[optB88-vdW//r²SCAN+rVV10] clean tungsten (110) surface, reaction MoO2(acac)2 → MoO(acac)2* + O* (MoO2(acac)2 = bis(acetylacetonato)dioxomolybdenum) at a full inhibitor layer of acetic acid (bound by AcOH → C2H3O2* + ½ H2; 7.4 per nm²), surface cell area 1.48 nm² (remark: not checked against measurements; from a constrained structure, not a true saddle; the inhibitors move aside, over an unknown barrier): apparent barrier (transition state vs. separated reactants) = 3.75 eV, ETS − EIS, with the adsorbed state as initial state (IS) = 4.76 eV, ΔETS, inhibited minus uninhibited surface, each at its best site = 9.21 eV
[rev-vdW-DF2//r²SCAN+rVV10] amorphous SiO₂ with 4.1 OH/nm², reaction O-H* + HfCp(NMe2)3 → O-Hf(C5H5)(NMe2)2* + HNMe2 (HfCp(NMe2)3 = (cyclopentadienyl)tris(dimethylamido)hafnium) at a full inhibitor layer of CF3COOH (bound by CF3COOH + OH* → C2O2F3* + H2O; 3.4 per nm²), less one molecule per cell,, surface cell area 1.45 nm² (remark: not checked against measurements; one patch of a glass that a learned potential made; the slab has a lower form): apparent barrier (transition state vs. separated reactants) = -0.64 eV, ΔETS, inhibited minus uninhibited surface, each at its best site = 0.82 eV, energy of the adsorbed products relative to the separated reactants = -0.92 eV, reaction energy from the separated reactants to the separated products = -0.75 eV
[HSE06-D3(BJ)//r²SCAN+rVV10] amorphous HfO2 with 6.7 OH per nm², reaction [C8H17O3P]H* + Hf(NMe2)4 → [C8H17O3P]Hf(NMe2)3* + HNMe2 (Hf(NMe2)4 = tetrakis(dimethylamido)hafnium) at a full inhibitor layer of octylphosphonic acid (bound by OctPO3H2 + OH* → PC8H17O3* + H* + H2O; 5.0 per nm²), less one molecule per cell,, 1.19 nm² cell (remark: not checked against measurements; from a constrained structure, not a true saddle; one patch of a glass that a learned potential made; the reference layer relaxed to a lower form): apparent barrier (transition state vs. separated reactants) = 3.98 eV, ETS − EIS, with the adsorbed state as initial state (IS) = 4.73 eV
[optB88-vdW//r²SCAN+rVV10] bare Ru(0001), reaction Ru(EtCp)2 → C14H17Ru* + H* (by C-H scission; Ru(EtCp)2 = bis(ethylcyclopentadienyl)ruthenium) at a full inhibitor layer of benzenethiol (bound by PhSH → C6H5S* + ½ H2; 1.9 per nm²), less one molecule per cell,, 1.57 nm² cell (remark: not checked against measurements; an unconfirmed saddle; the inhibitors move aside, over an unknown barrier): apparent barrier (transition state vs. separated reactants) = -1.12 eV, ETS − EIS, with the adsorbed state as initial state (IS) = 0.72 eV, ΔETS, inhibited minus uninhibited surface, each at its best site = 0.56 eV
[rev-vdW-DF2//r²SCAN+rVV10] clean TiN(100) surface, reaction MoCl5 → MoCl4* + Cl* at a full inhibitor layer of pentanenitrile (bound by BuCN → C5H8N* + ½ H2; 2.8 per nm²), less one molecule per cell,, surface cell area 1.78 nm² (remark: not checked against measurements; an unconfirmed saddle; its electronic state is in doubt): apparent barrier (transition state vs. separated reactants) = -4.37 eV, ETS − EIS, with the adsorbed state as initial state (IS) = 0.44 eV, ΔETS, inhibited minus uninhibited surface, each at its best site = 0.46 eV
[optB88-vdW//r²SCAN+rVV10] bare Cu(111), reaction Ru(EtCp)2 → C14H17Ru* + H* (by C-H scission; Ru(EtCp)2 = bis(ethylcyclopentadienyl)ruthenium) at a full inhibitor layer of butyl(dimethylamino)dimethylsilane (bound by SiMe2(nBu)(NMe2) → SiC8H20N* + ½ H2; 1.3 per nm²), 1.48 nm² cell (remark: not checked against measurements; an unconfirmed saddle): apparent barrier (transition state vs. separated reactants) = 0.91 eV, ETS − EIS, with the adsorbed state as initial state (IS) = 2.01 eV, ΔETS, inhibited minus uninhibited surface, each at its best site = 0.73 eV